Simulation summary

PBEsol run on ZnO (space group Pnma, no. 62), (001) slab, 7.8 Å film finished: surface energy = 0.5 J/m2
PBEsol run on TaC (space group I4/mmm, no. 139), under -1.6% of biaxial strain in the (001) plane finished: a = 3.092 Å, lattice parameter c = 4.463 Å
HSE06 run on Y2Cu4SnGe3 (space group C222, no. 21), substitutional Li on the Cu site (LiCu) (site 3 of 3), 1 in 12 finished: ΔE_sub = 0.0 eV
LDA run on CaY6Se8 (space group Fm-3m) finished: mean density of states in a window of roughly ±0.4 eV centred on EF = 0.285 states/eV per atom
r2SCAN run on Mg2HgZnSe4 (space group I-42m) (remark: doubtful: it includes the strain energy of another functional's geometry) finished: ΔEf = -1.0 eV atom⁻¹
r²SCAN+D3(BJ)-ATM run on TlSe-type In0.5Ga0.5Se, (100) slab, 8.1 Å film finished: mean density of states in a window of roughly ±0.2 eV centred on EF = 0.112 states/eV per atom
MACE-MPA-0 (machine-learned potential) run on PdNiAu2Sn6 (space group P2_1/c, no. 14) finished: VRH shear modulus G = 16.06 GPa, Hill-averaged Young's modulus = 43.97 GPa, Poisson's ratio (Voigt–Reuss–Hill average) = 0.369, longitudinal acoustic velocity (polycrystalline average) = 2.873 km s⁻¹, isotropic aggregate VS = 1.309 km s⁻¹, elastic Debye temperature θD = 155.5 K
r2SCAN run on ordered Mg0.8Cd0.2Te (space group Cm, no. 8), neutral Mg vacancy (VMg) (site 3 of 4), 30-atom cell finished: average outward relaxation of the first-neighbor shell around the defect = -0.060 Å, maximum atomic displacement in the host lattice = 0.102 Å